r2SCAN+rVV10 gives Ag2ReI2Cl4 [P21/c] a density of 5.28 g/cm³, an energy above competing phases of 71 meV/atom, a cohesive energy of 3.05 eV/atom and a states at Fermi level of 0.21 per eV per atom.
r²SCAN predicts that hexagonal Ti5Al3N [P6_3/mcm, hexagonal] has a density of 4.12 g/cm³, an energy above competing phases of 100 meV/atom, a cohesive energy of 5.03 eV/atom and a states at Fermi level of 0.65 per eV per atom.